With RPBE, we obtain for a (110) film of PtNiZn2 (about 9 Å thick ({101} on the underlying tetragonal axes), with Co for the outermost Ni) (remark: doubtful) a density of states within about 0.2 eV of the Fermi energy of 0.694 states/eV per atom, an electron spin polarization in an energy window around EF of -43.95 % and a highest spin magnetic moment among all atomic sites of 1.574 μ_B.

Calculations on trigonal Al3IrPt in P3m1 with GGA-PBE yield a density of states within about 0.2 eV of the Fermi energy of 0.348 states/eV per atom.

With GGA-PBEsol, we obtain for the (100) surface of IrO2 in P42/mnm (11.2 Å film) a density of states within about 0.2 eV of the Fermi energy of 0.782 states/eV per atom.

With GGA-PBE, we obtain for monoclinic ordered Hf0.5Zr0.5N(010) surface in C2/m (7.9-Å-thick slab) a density of states within about 0.2 eV of the Fermi energy of 0.586 states/eV per atom.

Calculations on the (110) surface of Al2CoCu in P4/mmm (4.0 Å film) with LDA yield a density of states within about 0.2 eV of the Fermi energy of 0.845 states/eV per atom.

Calculations on monoclinic Cu2Ni3Sn2(001) surface in C2/m (14.5-Å-thick slab) with LDA yield a density of states within about 0.2 eV of the Fermi energy of 0.654 states/eV per atom.

Calculations on the (001) surface of BaSi in Cmcm (8.2 Å film) with PBE+D3(BJ) yield a density of states within about 0.2 eV of the Fermi energy of 0.890 states/eV per atom.

Calculations on a (10-10) film of ZrN (about 8 Å thick) with GGA-PBEsol yield a density of states within about 0.2 eV of the Fermi energy of 0.383 states/eV per atom.

With GGA-PBE, we obtain for D023 Al3Hf(100) surface (6.0-Å-thick slab) a density of states within about 0.2 eV of the Fermi energy of 0.671 states/eV per atom.

With GGA-PBE, we obtain for rhombohedral Mg(0001) surface in R-3m (13.1-Å-thick slab) a density of states within about 0.2 eV of the Fermi energy of 0.435 states/eV per atom.

With r²SCAN, we obtain for the (010) surface of NiSb2 in Pnnm (6.4 Å film) a density of states within about 0.2 eV of the Fermi energy of 0.839 states/eV per atom.

With GGA-PBE, we obtain for cubic AlPdScZn(110) surface in F-43m (11.3-Å-thick slab) a density of states within about 0.2 eV of the Fermi energy of 0.532 states/eV per atom.

With r²SCAN, we obtain for monoclinic ordered Hf0.5Ti0.5Si in P21/m a density of states within about 0.2 eV of the Fermi energy of 0.260 states/eV per atom.

With GGA-PBE, we obtain for tetragonal FeMn(110) surface in P4/mmm (5.1-Å-thick slab) (remark: doubtful) a density of states within about 0.2 eV of the Fermi energy of 2.411 states/eV per atom.

With r²SCAN, we obtain for orthorhombic AuLa in Cmcm a density of states within about 0.2 eV of the Fermi energy of 0.637 states/eV per atom and an average electron speed at the Fermi level of 4.909 10⁵ m/s.

With LDA, we obtain for a thin film exposing the (100) face of NiSi (~10 Å thick) a density of states within about 0.2 eV of the Fermi energy of 0.427 states/eV per atom.